Simulation summary

* orthorhombic ZrAl4 [Cmmm, #65]: r2SCAN volume 17 Å³/atom
* hexagonal Os3IrB4 [P-6m2, #187]: PBEsol volume 10 Å³/atom
* PdHf2S6 [P-3m1]: r2SCAN volume 22 Å³/atom
* tetragonal TlOCl [P4/nmm, #129]: r2SCAN+rVV10 volume 17 Å³/atom